| Compound | Space group | System | Theory | Remark | Result |
|---|---|---|---|---|---|
| Ti2N | P-31m | - | MACE-MPA-0 (machine-learned potential) | - | K0 195 GPa |
| BaSn₂Ge₂ | I4/mmm | (100) surface, 9.8 Å film | DFT-LDA | doubtful: it includes the strain energy of another functional's geometry | surface energy per unit area 0.48 J m⁻² |
| V3B3C | Cmcm | - | PET-OMat-S (machine-learned potential) | - | E_f -0.70 eV/atom |
| Mg₄GaSn₅ | P4/mmm | - | DFT (PBEsol) | - | lowest optical phonon frequency at Γ (imaginary shown as negative) 25.80 cm^-1 |
| Ca₂Ag₇Al₃ | P2/m | neutral Ca on the Ag site (Ca_Ag) (site 2 of 5), 24-atom cell | r2SCAN+rVV10 | - | mean density of states in a window of roughly ±0.4 eV centred on EF 0.370 states/eV per atom |
| Ag₂Cu₃Al₈ | Cmmm | (110) surface, 20.5 Å film | DFT (r2SCAN) | - | mean nearest-neighbor separation 2.509 angstrom; geometric slab thickness excluding atomic radii 18.82 angstrom; shortest interatomic distance d_min 2.433 angstrom |
| LiLa2FeO6 | R-3 | Ge substituting for O, 1 in 24 | hybrid DFT (HSE06) | not the ground state | calculated gap between the highest occupied and lowest unoccupied levels 1.624 eV; total spin moment ms of the cell 16 μ_B; largest local spin magnetic moment μ_spin 3.355 μ_B |
| Sc₂HfP₂ | P4/mbm | (101) surface, 12.7 Å film | DFT (PBEsol) | - | mean density of states in a window of roughly ±0.2 eV centred on EF 0.836 states/eV per atom |
| Pd₆AuIn₈ | R3̄ | - | hybrid DFT (HSE06) | doubtful: it includes the strain energy of another functional's geometry | E_f -0.61 eV/atom |
| Sr₂AlBiO₆ | P2₁/c | neutral O-site vacancy (V_O) (site 2 of 3), 40-atom cell, from the pure elements | PBEsol+D3 | doubtful: it includes the strain energy of another functional's geometry | formation energy E_f 1.85 eV |
| Pd₂AgCu₃ | - | (101)-cut slab, about 8 Å thick ({310} on the underlying cubic axes), with Ni for the outermost Cu | DFT (r2SCAN) | doubtful | workfunction 4.34 eV |
| CoVO₄ | C2/m | (001) surface, 17.8 Å film | r2SCAN+rVV10 | doubtful: it includes the strain energy of another functional's geometry | surface energy per unit area 1.22 J m⁻² |
| MgLaAgIn | F4̄3m | (110) surface, 10.3 Å film | HSE03+SOC | - | calculated energy gap 0.00 eV |
| Ti₂Pt | I4/mmm | (100) surface, 11.0 Å film | vdW-DF-cx | - | mean density of states in a window of roughly ±0.2 eV centred on EF 0.950 states/eV per atom |
| Sn2Ge5C | Pm | neutral H interstitial, 32-atom cell | DFT (r2SCAN) | doubtful: a reported test of magnetic order or of stability may not show what is said of it | maximum atomic displacement in the host lattice 1.258 angstrom |
| Ba4Mg5Y | P4/mmm | - | PET-OMat-S (machine-learned potential) | - | E_f -0.03 eV/atom |